First-principles data

| Compound | Space group | Functional | Density of states N(E) averaged over approximately EF ± 0.2 eV [states/eV per atom] |
|---|---|---|---|
| Zr3Se2Te4 | P-3m1 | rev-vdW-DF2 | 0.315 |